Simulation summary

crystal & space group & case & theory & remark & principal component of A(¹⁷O) with the smallest absolute value [MHz] & oxygen-17 hyperfine interaction tensor eigenvalue with the middle absolute value [MHz] & largest-magnitude principal value of the ¹⁷O hyperfine tensor [MHz] & A$_{iso}$^core(¹⁷O) [MHz] \\
\hline
monoclinic hafnia & - & interstitial molybdenum atom (Mo$_{\mathrm{i}}$), charge +3, spin 1/2, about C1 symmetry, nucleus: O with 1 Mo at 2.03 Å and 3 Hf at 2.14 to 2.22 Å, 2.03 Å from the atom with the most spin & hybrid DFT (HSE06) & - & 2.49 & 5.64 & -12.5 & 2.57 \\
α-aluminum oxide & - & lanthanum substituting for aluminum (La$_{\mathrm{Al}}$), charge +2, spin 1, about C1 symmetry, nucleus: O with 4 Al at 1.86 to 1.99 Å, 2.57 Å from the atom with the most spin & hybrid DFT (HSE06) & - & 0.68 & 0.82 & -8.56 & 2.49 \\
alpha-quartz SiO2 & P3221 & Au on Si's site, charge 0, spin 1/2, about C1 symmetry, nucleus: O with 2 Si at 1.61 to 1.63 Å, 2.46 Å from the atom with the most spin & hybrid DFT (HSE06) & - & 6.45 & 6.51 & -13.9 & 5.60 \\
ordered Hf$_{0.5}$Zr$_{0.5}$O$_2$ & Pc & silicon substituting for hafnium (Si$_{\mathrm{Hf}}$), polar orthorhombic phase, Hf and Zr in alternate (001) planes, charge -1, spin 1/2, about C1 symmetry, nucleus: O with 1 Si at 1.69 Å and 2 Zr at 2.09 to 2.27 Å, 1.69 Å from the atom with the most spin & hybrid DFT (HSE06) & - & -29.6 & -30.0 & -49.3 & 4.41 \\
anatase (titania) & - & germanium substituting for titanium (Ge$_{\mathrm{Ti}}$), charge +1, spin 1/2, about Cs symmetry, nucleus: O with 3 Ti at 1.92 to 2.00 Å, 2.72 Å from the atom with the most spin, mean of 2 alike & hybrid DFT (HSE06) & - & -1.74 & -1.89 & -21.6 & 5.48 \\
hafnium orthosilicate (HfSiO$_4$) & I4$_1$/amd & oxygen–silicon divacancy (V$_{\mathrm{O}}$–V$_{\mathrm{Si}}$), charge -3, spin 1/2, about Cs symmetry, nucleus: O with 1 Si at 1.60 Å and 2 Hf at 2.11 to 2.25 Å, 5.74 Å from the atom with the most spin & hybrid DFT (HSE06) & - & -12.8 & -12.9 & -15.8 & 0.46 \\
InGaZnO4 & P2/m & F on O's site next to interstitial F, Ga and Zn ordered in rows, charge +2, spin 1, on the O site with 2 Ga and 2 Zn at a mean 1.99 Å, about C1 symmetry, nucleus: O with 1 Ga at 1.82 Å and 2 Zn at 2.10 to 2.13 Å, 5.79 Å from the atom with the most spin & hybrid DFT (HSE06) & the defect's images may have set the spin's place & 15.2 & 15.4 & -103 & 34.4 \\
bixbyite In2O3 & Ia-3 & Mg on In's site next to a vacancy of In, charge -1, spin 1/2, on the In site with 6 O at a mean 2.18 Å and the In site with 6 O at a mean 2.19 Å, about C1 symmetry, nucleus: O with 1 Mg at 2.15 Å and 3 In at 2.17 to 2.20 Å, 2.78 Å from the atom with the most spin & hybrid DFT (HSE06) & - & -1.87 & -2.01 & -11.1 & 2.33 \\
β-gallium(III) oxide & C2/m & fluorine–vacancy defect pair (F$_{\mathrm{O}}$–V$_{\mathrm{Ga}}$), charge 0, spin 1, on the Ga site with 4 O at a mean 1.84 Å and the O site with 3 Ga at a mean 1.91 Å, about C1 symmetry, nucleus: O with 3 Ga at 1.86 to 2.01 Å, 4.91 Å from the atom with the most spin & hybrid DFT (HSE06) & - & 12.2 & 12.6 & -108 & 34.7 \\
monoclinic ZrO2 & P21/c & interstitial C, charge +3, spin 1/2, about C1 symmetry, nucleus: O with 4 Zr at 2.12 to 2.27 Å, 3.02 Å from the atom with the most spin & hybrid DFT (HSE06) & this charge is never the stable one & -2.58 & -2.65 & -11.5 & 2.20 \\
wurtzite zinc(II) oxide & - & copper–vacancy defect pair (Cu$_{\mathrm{Zn}}$–V$_{\mathrm{Zn}}$), charge +1, spin 2, about C1 symmetry, nucleus: O with 3 Zn at 2.01 Å, 5.11 Å from the atom with the most spin & hybrid DFT (HSE06) & the ground state is unsure; sensitive to the k-mesh & 17.8 & 17.9 & -76.8 & 27.2 \\